Calculated properties

With HSE06 hybrid DFT, we obtain for La2Pd3 [Immm] a ΔE$_{f}$ of -0.94 eV per atom.
With DFT-LDA, we obtain for Cd$_{2}$PbS$_{3}$ [#186] (remark: doubtful: it includes the strain energy of another functional's geometry) a ΔE$_{f}$ of -0.53 eV per atom.
With PET-MAD-S 1.6 (machine-learned potential), we obtain for Ba$_{4}$SnP [#123] a ΔE$_{f}$ of -0.89 eV per atom.
Calculations on CoPt$_{2}$NiAl$_{4}$ [#65] with HSE06 hybrid DFT (remark: doubtful: it includes the strain energy of another functional's geometry) yield a ΔE$_{f}$ of -0.82 eV per atom.
With SOGGA, we obtain for Bi$_{4}$S$_{4}$I$_{3}$Cl [#156] (remark: doubtful: it includes the strain energy of another functional's geometry) a ΔE$_{f}$ of -0.54 eV per atom.
With AM05, we obtain for Na$_{3}$Sr$_{3}$P$_{2}$Sb [#189] (remark: doubtful: it includes the strain energy of another functional's geometry) a ΔE$_{f}$ of -0.76 eV per atom.
With HSE06 hybrid DFT, we obtain for K$_{2}$Pt$_{3}$Se$_{4}$ [#69] a ΔE$_{f}$ of -0.84 eV per atom.
Calculations on K$_{2}$LaBiSe$_{4}$ [#10] with PET-MAD-S 1.6 (machine-learned potential) yield a ΔE$_{f}$ of -1.52 eV per atom.
With DFT-LDA, we obtain for Sr$_{3}$Lu$_{4}$O$_{9}$ [#155] (remark: doubtful: it includes the strain energy of another functional's geometry) a ΔE$_{f}$ of -3.58 eV per atom.
Calculations on Nb$_{2}$B$_{3}$ [#44] with AM05 yield a ΔE$_{f}$ of -0.61 eV per atom.
With HSE06 hybrid DFT, we obtain for In$_{2}$B$_{3}$As$_{2}$Sb$_{3}$ [#44] a ΔE$_{f}$ of 0.28 eV per atom.
With optB88-vdW, we obtain for In3Al3P2Sb4 [P3m1] a ΔE$_{f}$ of -0.19 eV per atom.
Calculations on Ti$_{4}$InSiN$_{2}$ [#187] with r2SCAN meta-GGA yield a ΔE$_{f}$ of -1.26 eV per atom.
Calculations on Sc$_{2}$Co$_{3}$Ga [#166] with DFT (PBEsol) yield a ΔE$_{f}$ of -0.46 eV per atom.
With PET-MAD-S 1.6 (machine-learned potential), we obtain for BaCa$_{2}$I$_{2}$Br$_{4}$ [#5] a ΔE$_{f}$ of -2.36 eV per atom.
Calculations on Mg$_{2}$ZnIn$_{2}$Se$_{6}$ [#1] with DFT (PBEsol) yield a ΔE$_{f}$ of -0.77 eV per atom.